Calculations on In replacing Sn neighboring F replacing O in tetragonal rutile SnO$_2$ (charge +1, spin 1/2, about Cs symmetry, nucleus: F with 2 Sn at 2.16 to 2.17 Å and 1 In at 2.32 Å, part of the defect, 3.33 Å from the atom with the most spin) with HSE06 yield an integrated spin magnetization in the atom's Voronoi volume of -0.001 electrons. With PBEsol on HSE06 geometries, we obtain for the vanadium interstitial neighboring a substitutional Au dopant in Si-I (charge 0, spin 1, about C3v symmetry, nucleus: Si with 3 Si at 2.34 to 2.41 Å, 1 Au at 2.44 Å and 1 V at 2.74 Å, 2.74 Å from the atom with the most spin, mean of 3 alike) an integrated spin magnetization in the atom's Voronoi volume of 0.007 electrons. Calculations on Sr replacing Hf neighboring S replacing O in baddeleyite-type HfO$_2$ (charge +1, spin 1/2, on the O site with 3 Hf at a mean 2.08 Å, about C1 symmetry, nucleus: Hf with 7 O at 2.09 to 2.25 Å and 1 S at 2.57 Å, 2.57 Å from the atom with the most spin) with PBEsol on HSE06 geometries (remark: this charge is never the stable one) yield an integrated spin magnetization in the atom's Voronoi volume of 0.003 electrons. Calculations on O on P's site next to S on P's site in zinc-blende GaP in F-43m (charge +1, spin 1/2, about Cs symmetry, nucleus: P with 4 Ga at 2.36 to 2.37 Å, 9.81 Å from the atom with the most spin) with r2SCAN on HSE06 geometries (remark: this charge is never the stable one) yield an integrated spin magnetization in the atom's Voronoi volume of 0.004 electrons. With PBEsol on HSE06 geometries, we obtain for P replacing C neighboring F replacing C in 4H-SiC (4H polytype, charge +1, spin 1/2, on the quasi-cubic site of C and the quasi-cubic site of C, about C1 symmetry, nucleus: F with 1 Si at 1.63 Å, part of the defect, 2.23 Å from the atom with the most spin) an integrated spin magnetization in the atom's Voronoi volume of 0.054 electrons. Calculations on La replacing Zr neighboring La replacing Zr in ZrHfO$_4$ in Pc, no. 7 (polar orthorhombic phase, Hf and Zr in alternate (001) planes, charge -1, spin 1/2, about C1 symmetry, nucleus: Hf with 7 O at 1.98 to 2.30 Å, 3.97 Å from the atom with the most spin) with DD-PBE0 on HSE06 geometries (remark: this charge is never the stable one) yield an integrated spin magnetization in the atom's Voronoi volume of 0.007 electrons. Calculations on the N–vacancy pair in diamond-cubic Ge in Fd-3m, no. 227 (at the measured lattice, charge 0, spin 1/2, about Cs symmetry, nucleus: Ge with 3 Ge at 2.47 to 2.55 Å, 3.53 Å from the atom with the most spin, mean of 2 alike) with DD-PBE0 on HSE06 geometries (remark: probably depends on the cell's size; sensitive to the k-mesh) yield an integrated spin magnetization in the atom's Voronoi volume of 0.042 electrons. With r2SCAN on HSE06 geometries, we obtain for O on As's site next to Si on Ga's site in zinc-blende GaAs in F-43m (charge +1, spin 1/2, about C1 symmetry, nucleus: Ga with 4 As at 2.45 to 2.46 Å, 4.08 Å from the atom with the most spin) (remark: this charge is never the stable one) an integrated spin magnetization in the atom's Voronoi volume of 0.023 electrons. Calculations on Hf replacing Zr neighboring Ga replacing Zr in baddeleyite (ZrO$_2$) (charge 0, spin 1/2, about C1 symmetry, nucleus: Hf with 7 O at 2.04 to 2.27 Å, part of the defect, 5.76 Å from the atom with the most spin) with HSE06 (remark: a lower, rearranged state exists) yield an integrated spin magnetization in the atom's Voronoi volume of 0.000 electrons. Calculations on Hf on Al's site next to Si on Al's site in θ-Al2O3 in C2/m (charge -1, spin 1/2, on the Al site with 4 O at a mean 1.77 Å and the Al site with 6 O at a mean 1.93 Å, about Cs symmetry, nucleus: Hf with 6 O at 2.03 to 2.35 Å, part of the defect and with the most spin) with DD-PBE0 on HSE06 geometries yield an integrated spin magnetization in the atom's Voronoi volume of 0.308 electrons. Calculations on Ge on Si's site next to Mg on Si's site in α-quartz SiO2 in P3221 (charge -1, spin 1/2, about C1 symmetry, nucleus: Si with 4 O at 1.61 to 1.62 Å, 5.78 Å from the atom with the most spin) with DD-PBE0 on HSE06 geometries (remark: HSE06, which gave the structure, may spread the hole too far) yield an integrated spin magnetization in the atom's Voronoi volume of 0.000 electrons. With HSE06, we obtain for the F interstitial neighboring B replacing Si in zinc-blende SiGe in F-43m, no. 216 (an ordered alloy, charge -1, spin 1/2, about C3v symmetry, nucleus: Ge with 4 Si at 2.39 to 2.40 Å, 3.32 Å from the atom with the most spin, mean of 3 alike) (remark: this charge is never the stable one; probably depends on the cell's size) an integrated spin magnetization in the atom's Voronoi volume of 0.018 electrons, a site-projected net spin of s character (PAW sphere) of 0.004 electrons, a p-projected spin magnetization within the atom's PAW sphere of -0.004 electrons and a d contribution to the site's PAW-sphere spin magnetisation of 0.004 electrons. Calculations on P replacing Si neighboring Hf replacing Si in β-Si$_3$N$_4$ (charge 0, spin 1/2, about C1 symmetry, nucleus: Si with 4 N at 1.72 to 1.78 Å, 2.88 Å from the atom with the most spin) with r2SCAN on HSE06 geometries (remark: this charge is never the stable one) yield an integrated spin magnetization in the atom's Voronoi volume of 0.147 electrons. Calculations on Zr replacing Al neighboring Y replacing Al in wurtzite AlN in P6$_3$mc, no. 186 (charge 0, spin 1/2, about Cs symmetry, nucleus: Zr with 5 N at 2.05 to 2.72 Å, part of the defect and with the most spin) with DD-PBE0 on HSE06 geometries yield an integrated spin magnetization in the atom's Voronoi volume of 0.526 electrons.